Computed values

r2SCAN predicts that CaTaB₄ (#55) has a shear modulus μ of 153 GPa and an E-modulus of 360 GPa.
PBEsol gives L12 YPt3 (Pm-3m) a shear modulus μ of 84 GPa and an E-modulus of 220 GPa.
r2SCAN gives Hg₃BeS₄ (#121) a shear modulus μ of 22 GPa and an E-modulus of 60 GPa.
r2SCAN gives Mg₂VO₃ (#164) a shear modulus μ of 126 GPa and an E-modulus of 304 GPa.